DFT results

clean (100) surface of TiN, reaction C4H4N* + H2 → pyrrole + H* at a full inhibitor layer of pyrrole (bound by pyrrole → C4H4N* + ½ H2; 3.9 per nm²), 1.78 nm² cell by RPBE//r2SCAN+rVV10 (remark: r2SCAN+rVV10 missed its lab check on layers' densities and losses; a lower path may exist; includes a rearrangement of the surface) → activation barrier (from the adsorbed state) 1.25 eV
amorphous HfO2 surface with an OH density of 6.7 nm⁻², HfCl4 adsorbed on a full inhibitor layer of isopropanol (bound by iPrOH + OH* → C3H7O* + H2O; 5.0 per nm²), 1.19 nm² cell by r2SCAN+rVV10 (remark: not checked against measurements; one patch of a glass that a learned potential made) → molecular adsorption energy (negative if bound) -0.45 eV